scandium niobium oxide ScNb3O6 [P6_322]
functional: an optimally tuned hybrid (PBE-based, with a spin-orbit correction)
theoretical lowest direct band gap minus fundamental band gap from the optimally tuned hybrid: 0.00 eV

yttrium aluminum nitride YAl2N3 [Cmc2_1]
functional: an optimally tuned hybrid (PBE-based, with a spin-orbit correction)
theoretical lowest direct band gap minus fundamental band gap from the optimally tuned hybrid: 0.16 eV

B2PN [I-42d]
functional: an optimally tuned hybrid (PBE-based)
theoretical lowest direct band gap minus fundamental band gap from the optimally tuned hybrid: 0.00 eV
optimally tuned α_SR: 24.7 %
spatial spread of the Wannier orbital on which the hybrid functional is tuned: 1.39 Å²

SmHfZr4GeNbO16 [P1]
functional: an optimally tuned hybrid (PBE-based)
remark: 4f levels left out
theoretical lowest direct band gap minus fundamental band gap from the optimally tuned hybrid: 0.10 eV
optimally tuned α_SR: 24.6 %
spatial spread of the Wannier orbital on which the hybrid functional is tuned: 1.10 Å²

Cd2PI [I-42d]
functional: an optimally tuned hybrid (PBE-based, with a spin-orbit correction)
theoretical lowest direct band gap minus fundamental band gap from the optimally tuned hybrid: 0.00 eV

lanthanum aluminate [Imma]
functional: an optimally tuned hybrid (PBE-based, with a spin-orbit correction)
theoretical lowest direct band gap minus fundamental band gap from the optimally tuned hybrid: 0.03 eV

CrVO4-type indium phosphate [Cmcm]
functional: an optimally tuned hybrid (PBE-based, with a spin-orbit correction)
theoretical lowest direct band gap minus fundamental band gap from the optimally tuned hybrid: 0.31 eV

Hg(IO3)2 [Pca21]
functional: an optimally tuned hybrid (PBE-based, with a spin-orbit correction)
theoretical lowest direct band gap minus fundamental band gap from the optimally tuned hybrid: 0.00 eV

TaBi2YBa4O12 [P2/m]
functional: an optimally tuned hybrid (PBE-based, with a spin-orbit correction)
theoretical lowest direct band gap minus fundamental band gap from the optimally tuned hybrid: 0.88 eV

lutetium copper zinc telluride LuCuZn2Te4 [R3m]
functional: an optimally tuned hybrid (PBE-based, with a spin-orbit correction)
theoretical lowest direct band gap minus fundamental band gap from the optimally tuned hybrid: 0.93 eV

indium gallium oxide In2Ga4O9 [P-3c1]
functional: an optimally tuned hybrid (PBE-based, with a spin-orbit correction)
theoretical lowest direct band gap minus fundamental band gap from the optimally tuned hybrid: 0.07 eV

Ba2PbTiO6 [Fm-3m]
functional: an optimally tuned hybrid (PBE-based, with a spin-orbit correction)
theoretical lowest direct band gap minus fundamental band gap from the optimally tuned hybrid: 0.06 eV

zinc-blende ZnS [F-43m]
functional: an optimally tuned hybrid (PBE-based, with a spin-orbit correction)
theoretical lowest direct band gap minus fundamental band gap from the optimally tuned hybrid: 0.00 eV

AlGaCdSiAs4 [I-4]
functional: an optimally tuned hybrid (PBE-based, with a spin-orbit correction)
theoretical lowest direct band gap minus fundamental band gap from the optimally tuned hybrid: 0.00 eV

vanadium molybdenum oxide V2Mo2O11 [P1]
functional: an optimally tuned hybrid (PBE-based, with a spin-orbit correction)
theoretical lowest direct band gap minus fundamental band gap from the optimally tuned hybrid: 0.37 eV

wurtzite beryllium oxide
functional: an optimally tuned hybrid (PBE-based)
theoretical lowest direct band gap minus fundamental band gap from the optimally tuned hybrid: 0.00 eV
optimally tuned α_SR: 36.6 %
spatial spread of the Wannier orbital on which the hybrid functional is tuned: 0.81 Å²

ZnSnSbP [Cc]
functional: an optimally tuned hybrid (PBE-based, with a spin-orbit correction)
theoretical lowest direct band gap minus fundamental band gap from the optimally tuned hybrid: 0.00 eV

Ge11Si3Se20S8 [P222]
functional: an optimally tuned hybrid (PBE-based, with a spin-orbit correction)
theoretical lowest direct band gap minus fundamental band gap from the optimally tuned hybrid: 0.06 eV

silicon disulfide [I2_13]
functional: an optimally tuned hybrid (PBE-based)
theoretical lowest direct band gap minus fundamental band gap from the optimally tuned hybrid: 0.00 eV
optimally tuned α_SR: 33.6 %
spatial spread of the Wannier orbital on which the hybrid functional is tuned: 1.95 Å²

chalcopyrite cadmium silicon phosphide
functional: an optimally tuned hybrid (PBE-based, with a spin-orbit correction)
theoretical lowest direct band gap minus fundamental band gap from the optimally tuned hybrid: 0.00 eV

chalcopyrite SnMgAs2
functional: an optimally tuned hybrid (PBE-based, with a spin-orbit correction)
theoretical lowest direct band gap minus fundamental band gap from the optimally tuned hybrid: 0.00 eV

MoO3-II [P21/m]
functional: an optimally tuned hybrid (PBE-based, with a spin-orbit correction)
theoretical lowest direct band gap minus fundamental band gap from the optimally tuned hybrid: 0.91 eV

SnGeO4 [Cmmm]
functional: an optimally tuned hybrid (PBE-based, with a spin-orbit correction)
theoretical lowest direct band gap minus fundamental band gap from the optimally tuned hybrid: 0.00 eV

PdSeS [P2_12_12_1]
functional: an optimally tuned hybrid (PBE-based, with a spin-orbit correction)
theoretical lowest direct band gap minus fundamental band gap from the optimally tuned hybrid: 0.74 eV